DFT results

Calculations on the step NH3* + O* → NH2* + OH* on Ir(111) with a preadsorbed O coverage of 9.7 nm⁻² (1.03 nm² surface supercell) with harmonic transition-state theory on r²SCAN+rVV10//rev-vdW-DF2 (remark: the same calculation in rev-vdW-DF2 missed its lab check on clean surfaces' barriers; the layer rearranges into a higher form than its reference, and a lower one may exist; the search may have missed a lower arrangement of the layer) yield a log10(k_f/s⁻¹) at 200 °C, per site at unit coverages of 4.8, a log10(k_f/s⁻¹) at 300 °C, per site at unit coverages of 6.3, a log10(k_f/s⁻¹) at 400 °C, per site at unit coverages of 7.3 and a log₁₀(k_−1/s⁻¹), reverse step, per site with θ = 1 for each reacting adsorbate, T = 300 °C of 11.7.
With harmonic transition-state theory on RPBE//rev-vdW-DF2, we obtain for the reaction Ru(C2H5)Cp(CO)2* → RuCp(CO)2* + C2H5* on Ru(10-15) precovered with 8.9 O per nm² (1.69 nm² surface supercell) (remark: the layer rearranges into a higher form than its reference, and a lower one may exist; the layer has a lower arrangement that the search missed; the program warned about an electronic state; the search may have missed a lower arrangement of the layer; may be too fast, as any rise to the separated fragments isn't counted) a decadic logarithm of the forward rate coefficient in s⁻¹ at 200 °C of 1.4, a decadic logarithm of the forward rate coefficient in s⁻¹ at 300 °C of 3.6 and a decadic logarithm of the forward rate coefficient in s⁻¹ at 400 °C of 5.2.
Calculations on the reaction Co(CO)3(NO)* → Co(CO)2(NO)* + CO* on Si-terminated CoSi2(111) precovered with 5.4 I per nm² (1.12 nm² cell) with harmonic transition-state theory on optB88-vdW//rev-vdW-DF2 (remark: the same calculation in rev-vdW-DF2 missed its lab check on clean surfaces' barriers; DFT didn't follow the whole path; may be too fast, as any rise to the separated fragments isn't counted) yield a decadic logarithm of the forward rate coefficient in s⁻¹ at 200 °C of 1.8, a decadic logarithm of the forward rate coefficient in s⁻¹ at 300 °C of 3.2, a decadic logarithm of the forward rate coefficient in s⁻¹ at 400 °C of 4.2 and a log10 of the reactive sticking coefficient at 300 °C, neglecting site blocking by the layer of -9.9.
Calculations on the elementary step SiHCl3* → SiHCl2* + Cl* on Mo3Si(110) (Si termination) with N(CH3)2 pre-adsorbed at 3.7 per nm² (1.35 nm² surface supercell) with harmonic transition-state theory on RPBE//rev-vdW-DF2 (remark: the barrier may be too high, as the path starts above the reactants' lowest state; the search may have missed a lower arrangement of the layer; a lower path may have been missed; DFT didn't follow the whole path; the reactant is unbound in this method, so this means little) yield a decadic logarithm of the forward rate coefficient in s⁻¹ at 200 °C of -11.5, a decadic logarithm of the forward rate coefficient in s⁻¹ at 300 °C of -7.5 and a decadic logarithm of the forward rate coefficient in s⁻¹ at 400 °C of -4.7.
With harmonic transition-state theory on RPBE//rev-vdW-DF2, we obtain for the reaction cyclo[C(CH3)(SiH3)CHCHCHCH]* → cyclo[C(CH3)(SiH2)CHCHCHCH]* + H* on Si-terminated HfSi(210) (axes b < c < a) a decadic logarithm of the forward rate coefficient in s⁻¹ at 200 °C of 8.4, a decadic logarithm of the forward rate coefficient in s⁻¹ at 300 °C of 9.1, a decadic logarithm of the forward rate coefficient in s⁻¹ at 400 °C of 9.6, a log₁₀(k_−1/s⁻¹), reverse step, per site with θ = 1 for each reacting adsorbate, T = 300 °C of 12.6 and a log10 of the reactive uptake coefficient per gas-surface collision at T = 300 °C of -4.8.
Calculations on Al(CH3)ClI* → Al(CH3)I* + Cl*, Al/Cu-terminated η2-CuAl(001), axes b < c < a with harmonic transition-state theory on rev-vdW-DF2 (remark: this method missed its lab check on barriers) yield a decadic logarithm of the forward rate coefficient in s⁻¹ at 200 °C of 9.1, a decadic logarithm of the forward rate coefficient in s⁻¹ at 300 °C of 9.8, a decadic logarithm of the forward rate coefficient in s⁻¹ at 400 °C of 10.3, a log₁₀(k_−1/s⁻¹), reverse step, per site with θ = 1 for each reacting adsorbate, T = 300 °C of 10.8 and a log10 of the reactive uptake coefficient per gas-surface collision at T = 300 °C of 0.0.
With harmonic transition-state theory on r²SCAN+rVV10//rev-vdW-DF2, we obtain for the reaction Ni(tmeda)Cl2* + H* → Ni(tmeda)Cl* + HCl* on Al/Ni-terminated NiAl(110) precovered with 11.0 H per nm² (1.64 nm² cell, tmeda: tetramethylethylenediamine) (remark: the same calculation in rev-vdW-DF2 missed its lab check on clean surfaces' barriers; may be too fast, as any rise to the separated fragments isn't counted) a log10(k_f/s⁻¹) at 200 °C, per site at unit coverages of -5.2, a log10(k_f/s⁻¹) at 300 °C, per site at unit coverages of -2.0 and a log10(k_f/s⁻¹) at 400 °C, per site at unit coverages of 0.3.
Calculations on AlH* dissociation to Al* and H* on the Pt(111) surface with harmonic transition-state theory on RPBE//rev-vdW-DF2 (remark: no saddle, as the path falls straight to the products) yield a decadic logarithm of the forward rate coefficient in s⁻¹ at 200 °C of 9.4, a decadic logarithm of the forward rate coefficient in s⁻¹ at 300 °C of 10.1, a decadic logarithm of the forward rate coefficient in s⁻¹ at 400 °C of 10.6 and a log₁₀(k_−1/s⁻¹), reverse step, per site with θ = 1 for each reacting adsorbate, T = 300 °C of 11.5.
Calculations on the reaction MoO2(acac)2* + O* → MoO2(CH3C(O)CC(CH3)O)(acac)* + OH* on Mo(110) precovered with 9.1 O per nm² (1.75 nm² cell, acac: acetylacetonate) with harmonic transition-state theory on RPBE//rev-vdW-DF2 (remark: may be too fast, as any rise to the separated fragments isn't counted) yield a log10(k_f/s⁻¹) at 200 °C, per site at unit coverages of -4.7, a log10(k_f/s⁻¹) at 300 °C, per site at unit coverages of -1.6 and a log10(k_f/s⁻¹) at 400 °C, per site at unit coverages of 0.6.
Calculations on the Hf(NH)Br3* + H* → Hf(NH)Br2* + HBr* step on the (100) surface of HfN with mixed Hf/N termination with harmonic transition-state theory on RPBE//rev-vdW-DF2 (remark: close to its periodic image, so may depend on the cell's size; freeing the products takes more than this barrier; the path's real top is probably higher; probably too high; only an estimate, as no saddle converged; a reactant or product has no intact minimum) yield a log10(k_f/s⁻¹) at 200 °C, per site at unit coverages of -17.1, a log10(k_f/s⁻¹) at 300 °C, per site at unit coverages of -11.6 and a log10(k_f/s⁻¹) at 400 °C, per site at unit coverages of -7.6.
With harmonic transition-state theory on rev-vdW-DF2, we obtain for SiHCl3(a) → SiHCl2(a) + Cl(a) on Si-terminated t-WSi2(112) predosed to a coverage of 6.4 Br atoms/nm² (1.24 nm² surface supercell) (remark: this method missed its lab check on clean surfaces' barriers; the surface itself rearranges; the layer has a lower arrangement that the search missed; the barrier may be too high, as the path starts above the reactants' lowest state; the layer rearranges into a higher form than its reference, and a lower one may exist) a decadic logarithm of the forward rate coefficient in s⁻¹ at 200 °C of -9.5, a decadic logarithm of the forward rate coefficient in s⁻¹ at 300 °C of -5.8 and a decadic logarithm of the forward rate coefficient in s⁻¹ at 400 °C of -3.2.
With harmonic transition-state theory on rev-vdW-DF2, we obtain for the splitting of adsorbed MoBr3 into adsorbed MoBr2 and one bromine adatom on the silicon-terminated (10-11) plane of hexagonal MoSi2 (remark: this method missed its lab check on barriers; the surface itself rearranges) a decadic logarithm of the forward rate coefficient in s⁻¹ at 200 °C of 8.5, a decadic logarithm of the forward rate coefficient in s⁻¹ at 300 °C of 9.2, a decadic logarithm of the forward rate coefficient in s⁻¹ at 400 °C of 9.8 and a log₁₀(k_−1/s⁻¹), reverse step, per site with θ = 1 for each reacting adsorbate, T = 300 °C of 5.1.
With harmonic transition-state theory on RPBE//rev-vdW-DF2, we obtain for loss of one Cl from adsorbed SiClN(C(CH3)(NCH(CH3)2))(CH(CH3)2) to adsorbed SiN(C(CH3)(NCH(CH3)2))(CH(CH3)2) plus adsorbed Cl on Ni/Si-terminated NiSi(010) in the b < a < c setting (remark: may include a sideways shift of the top layer, which this method favours) a decadic logarithm of the forward rate coefficient in s⁻¹ at 200 °C of 5.9, a decadic logarithm of the forward rate coefficient in s⁻¹ at 300 °C of 7.1 and a decadic logarithm of the forward rate coefficient in s⁻¹ at 400 °C of 7.9.
With harmonic transition-state theory on optB88-vdW//rev-vdW-DF2, we obtain for H loss from Si3H8* to give SiH3SiH2SiH2* and H* on the Si-terminated (10-12) facet of TaSi2 already carrying 11.8 Si adatoms per nm² (1.53 nm² surface supercell) (remark: the same calculation in rev-vdW-DF2 missed its lab check on clean surfaces' barriers) a decadic logarithm of the forward rate coefficient in s⁻¹ at 200 °C of 6.3, a decadic logarithm of the forward rate coefficient in s⁻¹ at 300 °C of 7.3, a decadic logarithm of the forward rate coefficient in s⁻¹ at 400 °C of 8.0, a log₁₀(k_−1/s⁻¹), reverse step, per site with θ = 1 for each reacting adsorbate, T = 300 °C of -1.7 and a log10 of the reactive uptake coefficient per gas-surface collision at T = 300 °C of -2.9.
With harmonic transition-state theory on rev-vdW-DF2, we obtain for the reaction Rh(acac)(cod)* → Rh(CH3C(O)CHC(CH2)O)(cod)* + H* on Rh(111) precovered with 5.1 O per nm² (1.57 nm² cell, acac: acetylacetonate, cod: 1,5-cyclooctadiene) (remark: this method missed its lab check on clean surfaces' barriers; may be too fast, as any rise to the separated fragments isn't counted) a decadic logarithm of the forward rate coefficient in s⁻¹ at 200 °C of 8.0, a decadic logarithm of the forward rate coefficient in s⁻¹ at 300 °C of 8.8 and a decadic logarithm of the forward rate coefficient in s⁻¹ at 400 °C of 9.4.
With harmonic transition-state theory on r²SCAN+rVV10//rev-vdW-DF2, we obtain for Al(N(CH3)2)Cl* → Al(N(CH3)2)* + Cl* on the Al-terminated D0_23-ZrAl3(110) surface (remark: the same calculation in rev-vdW-DF2 missed its lab check on barriers) a decadic logarithm of the forward rate coefficient in s⁻¹ at 200 °C of 5.3, a decadic logarithm of the forward rate coefficient in s⁻¹ at 300 °C of 6.6, a decadic logarithm of the forward rate coefficient in s⁻¹ at 400 °C of 7.5 and a log₁₀(k_−1/s⁻¹), reverse step, per site with θ = 1 for each reacting adsorbate, T = 300 °C of 10.5.
With harmonic transition-state theory on r²SCAN+rVV10//rev-vdW-DF2, we obtain for the dissociation of adsorbed Si2Cl6 into adsorbed SiCl2SiCl3 and Cl on PF3-precovered Co/Si-terminated CoSi(100) (3.4 PF3/nm²) (1.17 nm² surface supercell) (remark: the same calculation in rev-vdW-DF2 missed its lab check on clean surfaces' barriers; the slab's lower magnetic state isn't used; may be too fast, as any rise to the separated fragments isn't counted) a decadic logarithm of the forward rate coefficient in s⁻¹ at 200 °C of 11.0, a decadic logarithm of the forward rate coefficient in s⁻¹ at 300 °C of 11.3, a decadic logarithm of the forward rate coefficient in s⁻¹ at 400 °C of 11.5 and a log10 of the reactive sticking coefficient at 300 °C, neglecting site blocking by the layer of 0.0.
With harmonic transition-state theory on optB88-vdW//rev-vdW-DF2, we obtain for loss of one CH3CH(CH3)O ligand from adsorbed Ti(CH3CH(CH3)O)4 to give adsorbed Ti(CH3CH(CH3)O)3 and adsorbed CH3CH(CH3)O on Si-terminated TiSi2(111) in the C54 structure, carrying 4.4 I per nm² (1.82 nm² surface supercell) (remark: the same calculation in rev-vdW-DF2 missed its lab check on clean surfaces' barriers; the surface itself rearranges; the layer rearranges into a higher form than its reference, and a lower one may exist; only an estimate, as no saddle converged; may be too fast, as any rise to the separated fragments isn't counted) a decadic logarithm of the forward rate coefficient in s⁻¹ at 200 °C of 1.8, a decadic logarithm of the forward rate coefficient in s⁻¹ at 300 °C of 3.0 and a decadic logarithm of the forward rate coefficient in s⁻¹ at 400 °C of 3.9.
With harmonic transition-state theory on RPBE//rev-vdW-DF2, we obtain for dissociation of adsorbed Si(CH3)3(N(C(CH3)(NCH3))(CH3)) into adsorbed Si(CH3)2(N(C(CH3)(NCH3))(CH3)) and adsorbed CH3 on Ni(111) (remark: the reactant is unbound in this method, so this means little) a decadic logarithm of the forward rate coefficient in s⁻¹ at 200 °C of 1.3, a decadic logarithm of the forward rate coefficient in s⁻¹ at 300 °C of 3.2 and a decadic logarithm of the forward rate coefficient in s⁻¹ at 400 °C of 4.6.
With harmonic transition-state theory on r²SCAN+rVV10//rev-vdW-DF2, we obtain for AlH(CH3)2* → AlH(CH3)* + CH3* on Al-terminated RuAl(100) with 1.9 PF3 nm⁻² preadsorbed (1.07 nm² surface supercell) (remark: the same calculation in rev-vdW-DF2 missed its lab check on clean surfaces' barriers; it may split as it lands) a decadic logarithm of the forward rate coefficient in s⁻¹ at 200 °C of 3.9, a decadic logarithm of the forward rate coefficient in s⁻¹ at 300 °C of 5.6 and a decadic logarithm of the forward rate coefficient in s⁻¹ at 400 °C of 6.8.
Calculations on the reaction Ti(N(CH3)2)2Cl2* + H* → Ti(N(CH3)2)2Cl* + HCl* on Al-terminated Al3Ti(110) precovered with 17.1 H per nm² (1.4 nm² cell) with harmonic transition-state theory on optB88-vdW//rev-vdW-DF2 (remark: the same calculation in rev-vdW-DF2 missed its lab check on clean surfaces' barriers; the layer rearranges into a higher form than its reference, and a lower one may exist; the search may have missed a lower arrangement of the layer; only an estimate, as no saddle converged; may be too fast, as any rise to the separated fragments isn't counted) yield a log10(k_f/s⁻¹) at 200 °C, per site at unit coverages of -11.4, a log10(k_f/s⁻¹) at 300 °C, per site at unit coverages of -7.0 and a log10(k_f/s⁻¹) at 400 °C, per site at unit coverages of -4.0.
With harmonic transition-state theory on RPBE//rev-vdW-DF2, we obtain for the surface step SiH3Cl* → SiH3* + Cl* on the Ni termination of δ-Ni2Si(100) (cell axes b < a < c) covered beforehand with 5.7 CO per nm² (1.05 nm² surface supercell) (remark: the layer rearranges into a higher form than its reference, and a lower one may exist; it may split as it lands; the barrier may be too high, as the path starts above the reactants' lowest state; no saddle was found on the path) a decadic logarithm of the forward rate coefficient in s⁻¹ at 200 °C of -0.2, a decadic logarithm of the forward rate coefficient in s⁻¹ at 300 °C of 2.2 and a decadic logarithm of the forward rate coefficient in s⁻¹ at 400 °C of 3.9.
Calculations on the reaction Ta((CH3)3CN)(HN(CH3)2)(NH)* → Ta((CH3)3CN)(NH)* + HN(CH3)2* on N-terminated ε-TaN(10-11) with harmonic transition-state theory on RPBE//rev-vdW-DF2 (remark: the saddle is mainly another motion than the bond's breaking) yield a decadic logarithm of the forward rate coefficient in s⁻¹ at 200 °C of 1.2, a decadic logarithm of the forward rate coefficient in s⁻¹ at 300 °C of 3.4, a decadic logarithm of the forward rate coefficient in s⁻¹ at 400 °C of 4.9 and a log₁₀(k_−1/s⁻¹), reverse step, per site with θ = 1 for each reacting adsorbate, T = 300 °C of 2.9.
Calculations on the reaction HMe-amd* → Me-amd* + H* on Al-terminated Ni2Al3(10-11) (HMe-amd: N,N'-dimethylacetamidine, Me-amd: N,N'-dimethylacetamidinate) with harmonic transition-state theory on r²SCAN+rVV10//rev-vdW-DF2 (remark: the same calculation in rev-vdW-DF2 missed its lab check on barriers) yield a decadic logarithm of the forward rate coefficient in s⁻¹ at 200 °C of 3.2, a decadic logarithm of the forward rate coefficient in s⁻¹ at 300 °C of 5.1, a decadic logarithm of the forward rate coefficient in s⁻¹ at 400 °C of 6.5, a log₁₀(k_−1/s⁻¹), reverse step, per site with θ = 1 for each reacting adsorbate, T = 300 °C of -2.5 and a log10 of the reactive uptake coefficient per gas-surface collision at T = 300 °C of 0.0.
With harmonic transition-state theory on rev-vdW-DF2, we obtain for the reaction TaCl5* → TaCl4* + Cl* on Al-terminated Al3Ta(110) precovered with 7.2 Cl per nm² (1.4 nm² surface supercell) (remark: this method missed its lab check on clean surfaces' barriers; the surface itself rearranges; the layer rearranges into a lower form than its reference; the barrier may be far too high, as the path may not begin at the reactant's lowest pose; counts from the reactant's rearranged layer; may include a further rebuilding of the surface; DFT didn't follow the whole path; may be too fast, as any rise to the separated fragments isn't counted) a decadic logarithm of the forward rate coefficient in s⁻¹ at 200 °C of -1.2, a decadic logarithm of the forward rate coefficient in s⁻¹ at 300 °C of 1.1 and a decadic logarithm of the forward rate coefficient in s⁻¹ at 400 °C of 2.7.
Calculations on the reaction Rh(PF3)* → Rh* + PF3* on Al/Rh-terminated RhAl(110) precovered with 7.9 P per nm² (1.01 nm² surface supercell) with harmonic transition-state theory on optB88-vdW//rev-vdW-DF2 (remark: the same calculation in rev-vdW-DF2 missed its lab check on clean surfaces' barriers; the surface itself rearranges; the layer rearranges into a lower form than its reference; the layer has a lower arrangement that the search missed; counts from the reactant's rearranged layer; the top may be too high, as its layer is in a higher form than the reactant's; the search may have missed a lower arrangement of the layer; the barrier may be too low, as DFT didn't follow the whole path) yield a decadic logarithm of the forward rate coefficient in s⁻¹ at 200 °C of 3.8, a decadic logarithm of the forward rate coefficient in s⁻¹ at 300 °C of 5.5 and a decadic logarithm of the forward rate coefficient in s⁻¹ at 400 °C of 6.7.
With harmonic transition-state theory on optB88-vdW//rev-vdW-DF2, we obtain for the reaction Mo(NH3)(PF3)4* → Mo(NH3)(PF3)3* + PF3* on Mo/N-terminated β-Mo2N(001) (remark: the same calculation in rev-vdW-DF2 missed its lab check on barriers; only an estimate, as no saddle converged) a decadic logarithm of the forward rate coefficient in s⁻¹ at 200 °C of 9.3, a decadic logarithm of the forward rate coefficient in s⁻¹ at 300 °C of 9.8, a decadic logarithm of the forward rate coefficient in s⁻¹ at 400 °C of 10.1 and a log₁₀(k_−1/s⁻¹), reverse step, per site with θ = 1 for each reacting adsorbate, T = 300 °C of -1.8.
With harmonic transition-state theory on r²SCAN+rVV10//rev-vdW-DF2, we obtain for the reaction Ti(CH3)Cl3* → TiCl3* + CH3* on Al-terminated γ-TiAl(110) precovered with 8.8 H per nm² (1.37 nm² surface supercell) (remark: the same calculation in rev-vdW-DF2 missed its lab check on clean surfaces' barriers; the energy of spin polarization is rev-vdW-DF2's; the slab's lower magnetic state isn't used; may be too fast, as any rise to the separated fragments isn't counted) a decadic logarithm of the forward rate coefficient in s⁻¹ at 200 °C of 4.2, a decadic logarithm of the forward rate coefficient in s⁻¹ at 300 °C of 5.9, a decadic logarithm of the forward rate coefficient in s⁻¹ at 400 °C of 7.1 and a log10 of the reactive sticking coefficient at 300 °C, neglecting site blocking by the layer of 0.0.